Computed values

Within r2SCAN ΔSCF, the nearest metal to an H on metal at interstitial H (charge -1) in amorphous InGaZnO_x (In/Ga/Zn molar ratio 2/1/1) (remark: not checked against measurements; a learned potential made the glass; without the cell's charged background, about 0.2 eV higher per unit of positive charge; some sites aren't minima in HSE06; some sites include a lasting rearrangement of the glass; most sites probably have a lower form) is found to have a core-level In 3d binding-energy shift (relative to its element's mean in the defect-free film, mean over 14 sites where that is In) of -0.18 eV, a core-level In 3d binding-energy shift (relative to its element's mean in the defect-free film, lowest of 14 sites where that is In) of -0.55 eV, a core-level In 3d binding-energy shift (relative to its element's mean in the defect-free film, highest of 14 sites where that is In) of 0.31 eV, a core-level In 3d binding-energy shift (relative to its element's mean in the defect-free film, mean over the 3 sites where it's bonded to 4 O and 1 H) of -0.30 eV and a core-level In 3d binding-energy shift (relative to its element's mean in the defect-free film, mean over the 10 sites where it's bonded to 5 O and 1 H) of -0.18 eV. Within HSE06 on r2SCAN geometries, a Zn atom (bonded to 4 O at 1.92 to 2.10 Å) in amorphous InGaZnO_x (In/Ga/Zn molar ratio 1/1/2) (defect-free, quenched sample 7) (remark: such values missed their lab check; a learned potential made the glass) is found to have a quadrupole coupling C_Q of ⁶⁷Zn of 19.7 MHz. the surface dissociation step CH3I* + * → CH3* + I* on Co/Si-terminated CoSi2(110) was studied in RPBE//rev-vdW-DF2, where its activation barrier from the adsorbed reactant equals 1.10 eV and its energy of the transition state relative to the gas-phase reactant equals 0.87 eV. The ligand transfer F* + Ga(NMe2)3 → NMe2* + GaF(NMe2)2, which hands NMe2 to the added Al atom (originally bonded to 5 F) on α-AlF3(01-12) with an added AlF3 monomer (1.92 nm² cell) was studied in rev-vdW-DF2//r2SCAN+rVV10 (remark: not checked against measurements), where its adsorption energy before reaction (negative if bound) equals -1.95 eV, its reaction energy (from the separated reactants to the adsorbed products, before desorption) equals -1.97 eV and its reaction energy (from the separated reactants to the separated products, in the surface's lowest form found) equals -0.37 eV. The H–Y complex (H_{i}–Y_{Zr}) in ordered Hf0.5Zr0.5O2 (Pc) (polar orthorhombic phase, Hf and Zr in alternate (001) planes, charge +1, spin 1/2, about C1 symmetry, nucleus: Hf with 7 O at 2.05 to 2.22 Å, 2.15 Å from the atom with the most spin) was studied in HSE06 (remark: a lower, rearranged state exists), where its net spin on the atom (in its Voronoi cell) equals -0.019 electrons, its net s spin on the atom (in its PAW sphere) equals -0.001 electrons, its net p spin on the atom (in its PAW sphere) equals -0.001 electrons and its net d spin on the atom (in its PAW sphere) equals -0.019 electrons. An O atom (bonded to 1 Ga and 2 Zn at 1.82 to 2.00 Å) in a-Ga-Zn-O (cation ratio Ga:Zn = 1:2) (defect-free, quenched sample 7) was studied in r2SCAN (remark: such values missed their lab check; a learned potential made the glass), where its quadrupole coupling C_Q of ¹⁷O equals 2.39 MHz and its field-gradient asymmetry η equals 0.72. a shorted capacitor of polar (Pca21) ZrO2 (111) between Ru(0001) electrodes (6 cation planes thick, hcp Ru strained to fit the film, abrupt single-domain model, polarization counted from cubic fluorite, with 1/2 O added for each outermost cation at its top interface, polarized away from the top interface) was studied in PBEsol with a finer k-mesh on r2SCAN+rVV10 geometries (remark: not checked against measurements; includes any change in the interface's reconstruction), where its energy change from the stoichiometric interface (relative to O2 at 0 K, uncorrected) equals -2.32 eV per O added. Within r2SCAN+rVV10//rev-vdW-DF2, the reaction HI* → H* + I* on Ir(111) precovered with 3.1 acac per nm² (1.61 nm² cell, acac: acetylacetonate) (remark: the same calculation in rev-vdW-DF2 missed its lab check on clean surfaces' barriers; the layer has a lower arrangement that the search missed; the barrier may be far too high, as the path may not begin at the reactant's lowest pose; the layer rearranges into a higher form than its reference, and a lower one may exist; the search may have missed a lower arrangement of the layer; the saddle is mainly another motion than the bond's breaking) is found to have an activation barrier from the adsorbed reactant of 0.47 eV and an energy of the transition state relative to the gas-phase reactant of 0.18 eV. H hopping between interstitial positions in C2SiTi3 (P63/mmc) (no tunneling, in the fastest direction, within the (001) plane) was studied in RPBE + harmonic transition-state theory on rescaled r2SCAN geometries and vibrations (remark: not checked against measurements), where its log10 of the diffusivity in m²/s (100 °C) equals -10.9, its log10 of the diffusivity in m²/s (400 °C) equals -8.9, its log10 of the diffusivity in m²/s (800 °C) equals -8.0, its activation energy of diffusion (Arrhenius slope at 400 °C) equals 0.33 eV and its log10 of the diffusion prefactor D0 in m²/s (400 °C) equals -6.4. Ir72Ta18N10 in the amorphous state (melt-quenched, atoms at rest) was studied in PBEsol + Kubo-Greenwood (remark: the same calculation in r2SCAN missed its lab check on glasses; a learned potential made the glass), where its residual resistivity equals 129 μΩ cm. one Cl atom on free-standing h-BN monolayer with a V4 pore (one N plus three neighbours removed) whose 6 rim atoms each bond one H (where it lands) was studied in r2SCAN+rVV10, where its largest displacement of an atom of the sheet equals 0.30 Å and its net spin moment equals 1 μB. Within r2SCAN on HSE06 geometries, the Si–Si complex (SiZr–SiZr) in monoclinic O2Zr (charge -1, spin 1/2, about C1 symmetry, nucleus: Zr with 7 O at 2.08 to 2.46 Å, with the most spin) (remark: this charge is never the stable one) is found to have a net spin on the atom (in its Voronoi cell) of 0.307 electrons. Within LDA, a bilayer of ZrSSe (S-Zr-Se from the bottom) on GaSe sliding from AbbA BaC to AbbA CbA stacking (sites lettered from the bottom, anions in capitals, strained to a common lattice) (remark: not checked against measurements; the LDA lacks long-range dispersion) is found to have an interlayer binding energy (in AbbA CbA stacking) of 11.26 meV/Å². Within r2SCAN+rVV10//rev-vdW-DF2, the formation of CH3C(CH2)(CH3)NH2* and H* from (CH3)3CNH2* on the Rh(111) slab with Cp preadsorbed at a surface density of 1.9 nm⁻² (1.57 nm² cell) (remark: the same calculation in rev-vdW-DF2 missed its lab check on clean surfaces' barriers; the slab's lower magnetic state isn't used) is found to have an activation barrier from the adsorbed reactant of 0.74 eV. Within r2SCAN, N3≡Ga• + SH near the polar-face SiO2/Al0.25Ga0.75N interface (0.6 Å into the Al0.25Ga0.75N from interface 1, the metal face, (0001), of Al0.25Ga0.75N against SiO2) (remark: one site in one model; shallow levels aren't counted; a lower structure may be missing; the passivant also bonds to other atoms; the passivant doesn't stay bonded at the defect; the defect moves or rebonds away from this site; a nearby site is lower; a lower state of another sort isn't counted; its depth differs with its charge) is found to have a stable charge with the Fermi level at the VBM of Al0.25Ga0.75N of 2 e and a stable charge with the Fermi level at the CBM of Al0.25Ga0.75N of 0.00 e. Within PBEsol ΔSCF on r2SCAN+rVV10 geometries, a surface Pt atom (bonded to 9 Pt, and to As of the adsorbate; 0.1 Å above the adsorbate-free surface's top heavy atom) beside intact adsorbed AsH3 on uncovered (111) face of platinum (coverage 0.94 per nm²) (remark: its lab check passed, but had no case like this; at best metastable, as a reacted form is lower) is found to have a core-level Pt 4f7/2 binding energy (from the Fermi level, calibrated to one measured line) of 71.55 eV and a core-level Pt 4f7/2 binding-energy shift (relative to the substrate's own line) of 0.49 eV. the reactant complex of the gas-phase insertion TaBr5 + SiHCl → Ta(SiHBrCl)Br4 (singlet) was studied in PBE0-D3(BJ)//ωB97X-D3(BJ) (remark: not checked against measurements), where its enthalpy at 298 K relative to the separated reactants equals -118.5 kJ/mol. diffusion of the pair of substitutional S and a vacancy on Si sites along the coincidence interface of C54 TiSi2(001) with Si-terminated 3C-SiC(111) (matched at 3:7 surface cells, rotated by 10.7°, SiC strained by 1.6% and 1%, with a the shortest axis and c the longest) was studied in r2SCAN (remark: this method missed its lab check; an idealized interface), where its segregation energy from the same defect in bulk TiSi2 (negative if bound) equals -2.49 eV. Cr on Ga's site in zinc-blende GaSb (F-43m) (net spin 3 μB at charge 0 and 4 μB at charge -1) was studied in HISS + one-dimensional multiphonon theory with HSE06 coupling (remark: may be a broken-symmetry spin state; a real capture probably passes through an excited state; from an extrapolated curve; near or past the s-wave limit, so it only shows fast capture; such values missed their lab check badly, and real capture can be far faster), where its direct multiphonon capture cross-section at 300 K (hole capture at charge -1) equals 1.1e-13 cm². An added Cl atom (bonded to 1 Si at 2.07 Å; 0.4 Å into the amorphous SiO2 from the Si0.5Ge0.5/SiO2 interface at the channel's upper face) at a Si dangling bond (backed by one Ge, one O and one Si) with added Cl (charge 0; 0.2 Å into the Si0.5Ge0.5 from the Si0.5Ge0.5/SiO2 interface at the channel's upper face) in a stack of HfO2/SiO2 on Si0.5Ge0.5(001) pseudomorphically strained to Si was studied in PBEsol ΔSCF on HSE06 geometries (remark: atoms' shifts narrowly missed their lab check; one small model of the interface; the alloy is an ordered stand-in), where its core-level Cl 2p3/2 binding energy (from the valence band maximum of Si0.5Ge0.5, calibrated to one measured line) equals 199.31 eV. Within HSE06, Ca on Y's site next to Ge on Y's site in cubic Y2O3 (Ia-3) (charge +1, spin 1/2, on the Y site with 6 O at a mean 2.28 Å and the Y site with 6 O at a mean 2.28 Å, about C1 symmetry, nucleus: Ca with 6 O at 2.32 to 2.60 Å, part of the defect, 2.38 Å from the atom with the most spin) (remark: the isotropic part lacks core polarization) is found to have an isotropic ⁴³Ca hyperfine coupling a of 2.70 MHz and an axial ⁴³Ca hyperfine coupling b (A∥ = a + 2b) of -0.11 MHz. A Ga atom (bonded to 4 O; 2.79 Å from the defect) at interstitial H (charge -1; as a hydroxyl; nearest metals Ga at 2.5 Å, Ga at 2.8 Å, Ga at 2.8 Å, Ga at 2.8 Å and Zn at 3.2 Å) in a-Ga-Zn-O (cation ratio Ga:Zn = 5:1) was studied in r2SCAN (remark: not checked against measurements; a learned potential made the glass; metals trap two of the electrons; without the cell's charged background, about 0.2 eV higher per unit of positive charge; with the core hole its sign may differ), where its initial-state Ga 1s binding-energy shift (relative to its element's mean in the defect-free film) equals -0.29 eV and its initial-state Ga 1s binding-energy shift (relative to the same atom without the defect) equals 0.11 eV. A Zn atom (bonded to 4 O; 3.70 Å from the defect) at an O vacancy holding two H (charge 0; as two H on metals; the missing O was bonded to 1 In, 1 Ga and 1 Zn; nearest metals Ga at 1.7 Å, Zn at 2.1 Å, In at 2.2 Å, Zn at 3.4 Å and Ga at 3.5 Å) in amorphous In-Ga-Zn oxide (In:Ga:Zn = 2:1:2) was studied in r2SCAN (remark: such values missed their lab check; a learned potential made the glass), where its quadrupole coupling C_Q of ⁶⁷Zn equals 20.1 MHz and its field-gradient asymmetry η equals 0.57. the reaction Ru(dmbd)(CO)3* → Ru(CO)3* + dmbd* on Al-terminated RuAl(100) precovered with 14.9 Al per nm² (1.61 nm² cell, dmbd: 2,3-dimethylbutadiene) was studied in harmonic transition-state theory on r2SCAN+rVV10//rev-vdW-DF2 (remark: the same calculation in rev-vdW-DF2 missed its lab check on clean surfaces' barriers; the surface itself rearranges; an adsorbed state may be short-lived; the barrier may be far too high, as the path may not begin at the reactant's lowest pose; the layer is metastable; only an estimate, as no saddle converged; may be too fast, as any rise to the separated fragments isn't counted; further bonds break past the saddle), where its log10 of the forward rate constant in s⁻¹ (200 °C) equals -3.1, its log10 of the forward rate constant in s⁻¹ (300 °C) equals -0.1 and its log10 of the forward rate constant in s⁻¹ (400 °C) equals 2.1. The In–Ca complex (InGa–CaGa) in GaN (charge 0, spin 1/2, about C1 symmetry, nucleus: Ga with 4 N at 1.93 to 1.95 Å, 4.66 Å from the atom with the most spin) was studied in HSE06 (remark: the isotropic part lacks core polarization), where its isotropic ⁶⁹Ga hyperfine coupling a equals -8.42 MHz and its axial ⁶⁹Ga hyperfine coupling b (A∥ = a + 2b) equals 3.13 MHz. B on N's site in BN (F-43m) (charge -1, spin 1/2, about C3v symmetry, nucleus: B with 3 N at 1.55 Å and 1 B at 1.73 Å, 1.73 Å from the atom with the most spin) was studied in DD-PBE0 on HSE06 geometries, where its isotropic ¹¹B hyperfine coupling a equals 174 MHz, its axial ¹¹B hyperfine coupling b (A∥ = a + 2b) equals 29.4 MHz, its quadrupole coupling eQVzz/h of ¹¹B equals 0.04 MHz and its net spin on the atom (in its Voronoi cell) equals 0.313 electrons. planar-constrained hexagonal h-AlN with 16.7% of the cations replaced by Mg and 16.7% by Si (clamped to the wurtzite phase's (0001) plane at +1% biaxial strain, one quasi-random Al32Mg8Si8N48 cell) was studied in r2SCAN+rVV10, where its volume per cation site equals 18.76 Å³, its c/a ratio equals 1.389 and its mean in-plane stress (positive if tensile) equals -24.2 GPa. polar orthorhombic (Pca21) HfO2 with Sc on 3.12% of the cation sites and V on 3.12% of the cation sites (stress-free, one quasi-random Hf30ScVO64 cell, uniform polarization reversal through the tetragonal structure) was studied in LDA (remark: not checked against measurements), where its switching barrier equals 57.1 meV per formula unit, its energy of the reversed state relative to the start, with the dopants left in place equals -0.5 meV per formula unit and its spontaneous polarization (half the charge switched along c) equals 54.6 μC/cm². Within PBEsol on rescaled r2SCAN geometries, a freestanding [100]-oriented nanowire, 1.95 nm in diameter, of Mo (Im-3m) (60 atoms per repeat) (remark: this method missed its lab check on elements' work functions) is found to have a work function of 4.24 eV. Within binary-encounter-Bethe (BEB) theory on G0W0 levels//ωB97X-D3(BJ), gaseous SiH3(hfac) (name: (hexafluoroacetylacetonato)silane) (remark: not checked against measurements) is found to have a total electron-impact ionization cross section at 100 eV of 21.5 Å², a total electron-impact ionization cross section at 200 eV of 18.9 Å², a total electron-impact ionization cross section at 500 eV of 12.1 Å² and a total electron-impact ionization cross section at 1000 eV of 7.61 Å². V_O with added F near the a-HfO2/a-SiO2 interface (2.7 Å into the amorphous HfO2 from interface 1) was studied in r2SCAN (remark: one site in one model; a metastable level in HSE06; the glass itself may hold the carrier; the same calculation in HSE06 missed its lab check), where its transition level above valence band of amorphous HfO2 (+1/0) equals 4.03 eV. Within r2SCAN, the polar Pca2₁ phase of Hf0.5Zr0.5O2 doped with N on 3.12% of anion sites and compensated by vacancies on 1.56% of O sites ((111) film at -2% biaxial strain, one quasi-random Hf16Zr16O61N2 cell, lowest unconstrained path found for polarization reversal in 32 formula units) (remark: not checked against measurements) is found to have a switching barrier of 32.4 meV per formula unit.